Computed values

## film of trigonal ZrTe2(0001) on tetragonal Nb5Se4(110)
r2SCAN+rVV10 results
work of interfacial separation: 0.568 J/m^2
shortest interatomic distance across the interface: 3.08 Å
Φ(ZrTe2) − Φ(Nb5Se4): 1.25 eV